First-principles data

r²SCAN run on ordered ZnS0.25Se0.25Te0.5 (space group Cm), uniaxially strained by -1.5% along [010] finished: V/N = 24.6 Å³ per atom
WC run on Ta3Si4 (tantalum silicide) (space group I4/mmm) finished: V/N = 15.1 Å³ per atom
r2SCAN+rVV10 run on Mo3N2 (molybdenum nitride) (space group R-3m) finished: V/N = 11.1 Å³ per atom
LDA run on Br5 K2 P1 (space group I4mm) finished: V/N = 30.1 Å³ per atom
r²SCAN run on GaAl4N2As3 (space group R3m), -0.75% biaxial strain in the (0001) plane finished: V/N = 17.3 Å³ per atom
PET-OMAD-S (machine-learned potential) run on Cu2 Se2 Si1 Te2 Zn1 (space group Fmm2), uniaxially strained by +1% along [001] finished: V/N = 23.4 Å³ per atom
r2SCAN+SOC run on As2 Sc3 Se1 (space group Immm) finished: V/N = 20.5 Å³ per atom
r2SCAN+D3(BJ) run on Cd1 O2 Te3 Zn4 (space group R3m) finished: V/N = 22.0 Å³ per atom